Calculated properties

Crystal	Case	Theory	Remark	Result
hydroxylated monoclinic ZrO2(-111), with 4.5 bridging OH per nm²	surface Zr atom (bonded to 6 O, and to F of the adsorbate; 1.5 Å below the adsorbate-free surface's top heavy atom) beside reacted XeF2 (split into Xe (with no bond to the surface) and 2 × F (on Zr)), coverage 0.75 per nm²	r2SCAN ΔSCF on r2SCAN+rVV10 geometries	its lab check passed, but had no case like this; other products may be lower; less sure for a transition metal in a compound	Zr 3d5/2 BE shift from the substrate signal -0.13 eV; initial-state Zr 3d5/2 chemical shift referenced to the substrate signal -0.35 eV; Zr 3d5/2 XPS shift due to final-state effects, measured from the substrate's own peak 0.22 eV
amorphous SiO2 surface at a coverage of 4.1 OH per nm²	Zr atom (bonded to 4 N, and to 2 O of the surface) of intact adsorbed Zr(NMe2)4, adsorbed at a surface density of 0.69 × 10¹⁴ per cm²	r2SCAN ΔSCF on r2SCAN+rVV10 geometries	not checked against measurements; one small patch, and a learned potential made the glass; the surface is metastable, as it has a lower form; at best metastable, as a reacted form is lower; less sure for a transition metal in a compound	core-level Zr 3d5/2 binding-energy shift (relative to Zr bonded to 4 N in gaseous Zr(NMe2)4) 0.53 eV; initial-state part of the Zr 3d5/2 shift (relative to Zr bonded to 4 N in gaseous Zr(NMe2)4) 1.14 eV; final-state (screening) part of the Zr 3d5/2 shift (relative to Zr bonded to 4 N in gaseous Zr(NMe2)4) -0.61 eV
bare α-Al2O3(0001)	Zr atom (bonded to 4 N, and to 3 O of the surface) of intact adsorbed Zr(NMe2)4, coverage 0.73 per nm²	HSE06 ΔSCF on r2SCAN+rVV10 geometries	not checked against measurements; less sure for a transition metal in a compound	core-level Zr 3d5/2 binding-energy shift (relative to Zr bonded to 4 N in gaseous Zr(NMe2)4) 1.81 eV